DFT results

LAK on r2SCAN geometries gives a Ga atom (bonded to 4 O; 3.97 Å from the defect) at interstitial H (charge -1; as a hydroxyl; nearest metals Ga at 2.5 Å, Zn at 2.6 Å, Ga at 2.7 Å, Zn at 2.8 Å and Ga at 3.0 Å) in a-Ga-Zn-O (cation ratio Ga:Zn = 5:1) (remark: such values missed their lab check; a learned potential made the glass; metals trap two of the electrons) a C_Q(⁷¹Ga) of 29.0 MHz.